Computed values

* dissociation of adsorbed O2 into 2 adsorbed O atoms on Rh(111) at an O precoverage of 6.0 nm⁻², simulation cell of 1.01 nm² in the surface plane: harmonic transition-state theory on optB88-vdW//rev-vdW-DF2 (remark: the same calculation in rev-vdW-DF2 missed its lab check on clean surfaces' barriers; any barrier to entering the layer is left out) log10(sr) at 300 °C, with sr the reactive sticking coefficient without blocking by the layer 0.0
* α-cristobalite SiO2(101) slab bearing 4.9 single silanols (≡Si-OH) per square nanometer of surface, band of the wag of CH2 bonded to C and Si (one mode per cell) at the reacting site after the step O-H* + Si(nPr)Cl3 → O-Si(nPr)Cl2* + HCl, lateral cell size 1.6 nm²: PBEsol (remark: such values missed their lab check in r2SCAN+rVV10; the product may have lower forms) band position (harmonic approximation) 1169 cm^-1
* a-Si3N4 slab terminated by NH2 (4.3 nm⁻²) and NH (4.3 nm⁻²), reaction [C4H10N]H* + Hf(NMe2)4 → [C4H10N]Hf(NMe2)3* + HNMe2 (Hf(NMe2)4 = tetrakis(dimethylamido)hafnium) at a full inhibitor layer of butylamine (bound by BuNH2 → C4H11N*; 1.7 per nm²), less one molecule per cell,, 1.16 nm² supercell, gas pressure 10 Pa: transition-state theory on ωB97M-V//r2SCAN+rVV10 (remark: not checked against measurements; its edge-sharing tetrahedra may be unusually reactive; one patch of a glass that a learned potential made; the slab has a lower form; with estimated vibrations) log10 of the rate constant from the adsorbed state in s⁻¹ at 250 °C 2.4
* the gas-phase dissociative ionization e⁻ + CF3CH=CHF → CF3⁺ + CHF=CH + 2 e⁻, parent molecule: (E)-1,3,3,3-tetrafluoropropene: B2GP-PLYP-D3(BJ)//ωB97X-D3(BJ) (remark: this method's mean absolute error is over its lab check's limit) thermodynamic threshold (T = 0 K) 13.77 eV
* Si in place of Hf at the 180° domain wall on (010) in polar orthorhombic (Pca21) Hf0.5Zr0.5O2, with the tetragonal pattern reversed and the polar layers in register, which is locally Pbca, cations ordered in planes that alternate along c, charge 0, defect at (0, 0, 0) of the non-polar parent's cell, one defect per 53 Å² of wall: r2SCAN+rVV10 shortest bond distance around Si at the energetically preferred domain-wall site 1.68 angstrom, Si Bader charge at the energetically favoured wall site 3.27 e, shortest Si bond length in the preferred domain 1.68 angstrom, q_Bader(Si) in the preferred domain 3.27 e
* Ir (Fm-3m), free-standing 0.67 nm thick (111) film, 3 atomic layers, with 7.8 Cl atoms/nm² adsorbed in an ordered layer on the top face, 300 K, current along [1-21]: PBEsol on rescaled r2SCAN geometries (remark: not checked against measurements; the adsorbed atoms are so close that they probably repel and overlap) ballistic conductance normalised to width 14.3 G₀/nm, ballistic conductance normalised to cross-sectional area 1.67 ×10¹⁵ S/m², ratio of ballistic conductance per cross-sectional area to that of the bulk 0.823, conductivity normalised by its bulk value at the same constant τ 0.613, fraction of the adsorbate-free film's ballistic conductance along the same lattice direction 0.802
* Si(100)-(2×1) with two H atoms per dimer, one at each end, adsorbed product of the step Si-H* + MoCl5 → Si-Cl* + MoHCl4, areal coverage of 0.85 per square nanometer: r2SCAN on r2SCAN+rVV10 geometries (remark: the product may have lower forms) adsorption-induced vacuum level shift ΔE_vac (relative to the surface without adsorbate) 0.21 eV
* MoSi2 (I4/mmm), Ge on Si's site: PBEsol + defect scattering theory (remark: not checked against measurements; only the initial slope, as a whole at.% may add far less) direction-averaged residual resistivity per atomic percent in the dilute limit 0.163 μΩ cm per at.%
* diamond (carbon), substitutional Ca atom: DD-RSH-CAM nearest-neighbour Ca–C distance, charge state -1 1.89 angstrom, off-center displacement of Ca (charge state -1) 0.36 angstrom, nearest-neighbour Ca–C distance, charge state -2 1.93 angstrom, off-center displacement of Ca (charge state -2) 0.14 angstrom
* Zn and Hf co-doped wurtzite GaN (16.7% and 16.7% of cation sites, respectively), 0 GPa, Ga32Zn8Hf8N48 quasirandom supercell, single configuration, one polar domain: LDA (remark: not checked against measurements) C11 301 GPa, C12 141 GPa, C13 121 GPa, C33 274 GPa, C44 76 GPa
* a-InGaZnO (In:Ga:Zn = 1:2:1), In atom (bonded to 5 O at 2.05 to 2.29 Å), pristine, quenched model 4: LAK on r2SCAN geometries (remark: such values missed their lab check, which had only other elements; a learned potential made the glass) ¹¹⁵In C_Q 117 MHz
* third intermediate in the aqueous cleavage of the Si-O bond of SiF3-OSi(OH)F2 (a cluster model of SiO2) by F⁻, 3 further explicit waters, etchant at 1 mol/L, associative path; at this point: adduct: ωB97M-V/SMD//B3LYP-D4 Si-O Wiberg bond order (bond to the leaving group) 0.20, partial charge on the central Si from IAO population analysis 2.00 e, net atomic charge of the leaving O from IAO population analysis -0.89 e